Calculated properties

CaMgSi in Pnma, point defect V_Mg×, 24-atom host supercell
functional: DFT (PBEsol)
mean radial displacement of the defect's first coordination shell (positive outward): 0.052 Å
max. displacement of host atoms: 0.227 Å

Ti2ZnSn in Pmmm, point defect V_Ti×, 32-atom host supercell
functional: r2SCAN meta-GGA
density of states within about 0.4 eV of the Fermi energy: 0.725 states/eV per atom

ZrCuSiP(100) surface in P4/nmm, t_film = 7.1 Å
functional: DFT (PBEsol)
⟨d_NN⟩: 2.418 Å
slab thickness d between the centres of the outermost atoms: 5.609 Å
separation of the closest pair of atoms: 2.262 Å

SiO2 in P6222
functional: DFT (PBE)
calculated bandgap energy: 5.54 eV
experiment: SiO2 (phase not stated): band gap = 9.0 eV (indirect)

ZrSnSe4 in P-3m1, point defect Bi_Sn, 1 of 4 replaced
functional: PBE+D3(BJ)
remark: doubtful: the moment doesn't fit the electron count, so bands are partly filled on this k-mesh
total spin magnetic moment of the cell: 0.550 μ_B
largest atomic spin magnetic moment: 0.048 μ_B

NbWMo in Fmm2, (010) surface, 4.6 Å film
functional: DFT (PBE)
work function Φ: 4.47 eV

rock-salt NbC in Fm-3m
functional: DFT-LDA
density of states within about 0.4 eV of the Fermi energy: 0.373 states/eV per atom

GaS in R3m, sheet, 2 layers
functional: PBE+D3(BJ)
⟨d_NN⟩: 2.342 Å
geometric thickness (center to center of the outermost atoms): 12.34 Å
average spacing between neighboring layers: 7.698 Å

Ta2W2TiC5 in I4/mmm
functional: DFT (PBEsol)
average volume per atom: 10.5 Å³ per atom

Ca2WMoO8 in C2, point defect N_O (site 1 of 4), x_N = 6.25%
functional: LAK
total spin magnetic moment of the cell: 1 μ_B
largest atomic spin magnetic moment: 0.553 μ_B

Al2Cu(11-20) surface in P-3m1, t_film = 4.3 Å
functional: r2SCAN meta-GGA
remark: doubtful
work function Φ: 4.25 eV

Mg3Sn in P63/mmc
functional: DFT-LDA
average volume per atom: 21.3 Å³ per atom

SnGeSe2 in Pmc21, sheet, N = 2 layers
functional: DFT (PBEsol)
remark: doubtful
electron affinity: 4.07 eV

C54 TiGe2(010) surface in Fddd, t_film = 6.4 Å
functional: DFT (PBEsol)
work function Φ: 4.64 eV

CdZnSSe(11-20) surface in P3m1, t_film = 6.1 Å
functional: DFT (PBE)
remark: doubtful: it includes the strain energy of another functional's geometry
surface energy σ: 0.30 J/m^2

SnGeO4 in Cmmm
functional: DFT (PBEsol)
lattice constant a: 6.450 Å
length of lattice vector b: 6.562 Å
c: 3.060 Å